Simulation summary

Calculations on AlB2-type titanium diboride (300 K) with r2SCAN meta-GGA yield a 3rd-order/2nd-order force ratio in percent for thermal displacements with classical statistics of 11, a percentage share of four-phonon interactions in the scattering of heat-conducting phonons of 1 and a percentage of lattice thermal conductivity from wave-like tunnelling of 0.00.
Calculations on Ba6PtRu2O12Cl2 in No. 164 (300 K) with r2SCAN meta-GGA yield a 3rd-order/2nd-order force ratio in percent for thermal displacements with classical statistics of 16, a percentage share of four-phonon interactions in the scattering of heat-conducting phonons of 17 and a percentage of lattice thermal conductivity from wave-like tunnelling of 24.